With PBEsol on HSE06 geometries, we obtain for Si on the C site paired with substitutional vanadium on the Si site in 4H-SiC (4H polytype, charge -1, spin 1, on the quasi-cubic site of C and the quasi-cubic site of Si, about C3v symmetry, nucleus: Si with 4 C at 1.83 to 1.94 Å and 1 V at 2.64 Å, 2.64 Å from the atom with the most spin, mean of 3 alike) (remark: the isotropic part lacks core polarization) an isotropic hyperfine constant a(²⁹Si) of -12.6 MHz and an anisotropic ²⁹Si hyperfine constant b (A∥ = a + 2b) of -0.23 MHz.